{"compound": "ScP₃O₈F₂", "space_group": "P1", "method": "DFT (r2SCAN)", "V/N [Å^3/atom]": 13.7}
{"compound": "Mg₃CuAl₃Si₂", "space_group": "P6̄2m", "method": "a learned potential, which relaxed it where DFT didn't", "volume from machine-learning force field relaxation without DFT refinement [Å^3/atom]": 16.82, "formation energy (MLIP relaxation, no DFT) [eV/atom]": -0.137, "energy above hull (E_hull) from relaxation with only a machine learning interatomic potential [meV per atom]": 16}
{"compound": "RbPbSb", "space_group": "Imm2", "method": "r2SCAN+rVV10", "mass density [g/cm³]": 6.11, "signed distance to the hull of all other phases (positive above) [meV per atom]": 21, "cohesive energy (E_coh) [eV/atom]": 2.64}
{"compound": "ThCuGeP", "space_group": "P4/nmm", "method": "DFT (r2SCAN)", "magnetic moment per atom [Bohr magnetons per atom]": 0.00}
{"compound": "SrIBr", "space_group": "Pnma", "system": "temperature: 300", "method": "Boltzmann equation in PET-MAD, on a structure that the potential relaxed and DFT didn't", "average κL at 300 K (MLIP, BTE) [W/mK]": 0.82, "lattice thermal conductivity along the most conductive direction at 300 K from the Boltzmann transport equation with a machine-learned potential [W/mK]": 0.83, "lattice thermal conductivity along the least conductive direction at 300 K (BTE, machine-learned potential) [W/mK]": 0.80, "lattice thermal conductivity anisotropy ratio κ_max/κ_min at 300 K (BTE, machine-learned potential)": 1.03, "average isotopically pure lattice thermal conductivity at 300 K (BTE, machine-learning potential) [W/mK]": 0.82, "average phonon linewidth-to-frequency ratio at 300 K from the Boltzmann transport equation with a machine-learned interatomic potential [%]": 4.0}
{"compound": "V4MoO13", "space_group": "Pm", "method": "DFT (r2SCAN)", "magnetic moment per atom [Bohr magnetons per atom]": 0.00}
{"compound": "SrSb2", "space_group": "Fd-3m", "method": "DFT-PBEsol", "ΔHf [eV/atom]": -0.48}
{"compound": "AgGaI₄", "space_group": "I4̄", "method": "r2SCAN+rVV10", "ΔHf [eV/atom]": -0.48}
{"compound": "SrBe₃O₄", "space_group": "P6̄2c", "method": "DFT (r2SCAN)", "remark": "without LO-TO splitting", "highest-frequency Γ mode without LO–TO splitting [1/cm]": 1004}
{"compound": "Tm3Ga2Ge3", "space_group": "Cmcm", "method": "DFT (r2SCAN)", "remark": "4f moments left out", "magnetic moment per atom [Bohr magnetons per atom]": 0.00}
{"compound": "ScCdP8", "space_group": "P-1", "method": "DFT-PBEsol", "magnetic moment per atom [Bohr magnetons per atom]": 0.00}
{"compound": "LuGeF₇", "space_group": "P6₃/m", "method": "DFT (r2SCAN)", "V/N [Å^3/atom]": 13.2}
{"compound": "Ca₂NiAs", "space_group": "Cmcm", "method": "DFT (r2SCAN)", "maximum on-site magnetic moment [μB]": 0.22, "μ0M [T]": 0.00, "Fermi-level spin polarization magnitude [%]": 0.0, "energy change from FM to the most stable non-FM ordering [meV per magnetic atom]": -48}
{"compound": "SrAgI", "space_group": "P3̄m1", "method": "r2SCAN+rVV10", "computed energy band gap [eV]": 0.00}
{"compound": "schafarzikite-type MgSb₂O₄", "method": "DFT (r2SCAN)", "heavier-carrier mean m* [mₑ]": 2.21, "average effective mass m* of the heavier charge carrier relative to that of the lighter one": 2.17}
{"compound": "InCrO₃", "space_group": "R3̄", "system": "start: HSE06", "method": "DFT (HSE06)", "bandgap of the HSE06 calculation used as input to G0W0 [eV]": 3.50}
{"compound": "CsZnSb(SO₄)₃", "space_group": "P6₃", "method": "DFT (r2SCAN)", "magnetic moment per atom [Bohr magnetons per atom]": 0.00}
{"compound": "SmAl3(BO3)4", "space_group": "R32", "method": "DFT (r2SCAN)", "optical dielectric constant calculated with r2SCAN": 3.11}
{"compound": "PdTeO₃", "space_group": "C2/m", "method": "derived from perturbation theory for the dielectric response (r2SCAN)", "in-plane birefringence": 0.283}
{"compound": "Sr2Ge2TeO9", "space_group": "I222", "method": "DFT-PBEsol", "maximum longitudinal piezoelectric stress coefficient [C/m²]": 0.62, "largest d33 over all crystal orientations [pC/N]": 6.9, "maximum longitudinal piezoelectric voltage coefficient [mV m/N]": 63.3, "largest shear component of the piezoelectric tensor dij [pC/N]": 17.4, "hydrostatic charge constant (dh) [pC/N]": 0.0, "maximum thickness-mode coupling k_t² for longitudinal bulk acoustic waves [%]": 2.6}
{"compound": "CaCuI₃", "space_group": "C2/m", "method": "r2SCAN+rVV10", "mass density [g/cm³]": 4.63, "signed distance to the hull of all other phases (positive above) [meV per atom]": 61, "cohesive energy (E_coh) [eV/atom]": 3.27}
{"compound": "Bi2CdGeO6", "space_group": "Cc", "method": "HSE06 with spin-orbit coupling", "αR (CBM, HSE06) [eV Å]": 0.65, "fraction of the CBM spin texture along a single axis (HSE06) [%]": 82, "HSE06 overall share of conduction-band-edge spins along a single axis [%]": 73, "valley splitting Δv of the valence band edge at the HSE06 level [meV]": 0.000, "difference between the minimum direct gap and the fundamental gap (HSE06+SOC) [eV]": 0.02}
{"compound": "TlBiO₂", "space_group": "P2", "method": "hybrid DFT (HSE06)", "computed energy band gap [eV]": 1.59}
{"compound": "KTi2CO2", "space_group": "P-3m1", "method": "DFT (r2SCAN)", "signed distance to the hull of all other phases (positive above) [meV per atom]": 48, "Fermi-level density of states [per eV per atom]": 0.22}